Computed values

Crystal; Space group; System; Method; Remark; Near-Fermi-level density of states (DOS, window half-width ≈ 0.4 eV) [states/eV per atom]
Au1 S2 Sc4 Se1; P2/m; -; r²SCAN; -; 0.556
Sr4CaZn; P4/mmm; -; HSE; -; 0.922
Cr1 Fe2 Mn5; I4/mmm; neutral vacancy on the Cr sublattice, 32-atom supercell; r2SCAN+rVV10; doubtful: the cell may not be fully relaxed; 0.739
Ga2 Sr1 Y1 Zn2; P-3m1; -; HSE; -; 0.310
Se1 Ti3; P1; Te replacing Se, sublattice concentration 1/8; GGA-PBEsol; doubtful: it relaxed to a cell whose proportions differ from the given one's by over 8%; 0.876
Ag2 La3 Pt7; C2/m; neutral antisite Pt on the Ag sublattice, 36-atom supercell; HSE; -; 0.438
Ir1 Mg3 Zn8; Cm; neutral vacancy on the Zn sublattice (site 2 of 4), 36-atom supercell; GGA-PBEsol; -; 0.219
Al4 Cu1 Ni2 Pt1; P4mm; -; mBEEF; -; 0.330
Ag1 Mg2 Pt9; P4/mmm; Li replacing Mg, sublattice concentration 1/4; r2SCAN+SOC; -; 0.745
B1 Ca1 Co2 P1; I4mm; Mn replacing Co, sublattice concentration 1/10; r2SCAN+rVV10; -; 0.431
Hf3 Te2; I4/mmm; Se replacing Te, sublattice concentration 1/10; BEEF-vdW; -; 0.613
Ge2 Ir3 Sc3 Si1; P31m; Pt replacing Ir, sublattice concentration 1/9; r2SCAN+SOC; -; 0.335
N1 V2 Zn1; P6₃/mmc; neutral antisite N on the Zn sublattice, 32-atom supercell; GGA-PBEsol; -; 0.635
Cu1 Ru4 Ta3; Pmmm; neutral antisite Cu on the Ta sublattice (8-fold site), 32-atom supercell; r2SCAN+D3(BJ)-ATM; -; 0.459
ordered CaIn₀.₅Ga₀.₅N; P4mm; Al replacing Ga, sublattice concentration 1/4; vdW-DF-C09; -; 0.115
Bi1 Sc1 Zr1; I4/mmm; Hf replacing Zr, sublattice concentration 1/10; GGA-PBEsol; -; 0.923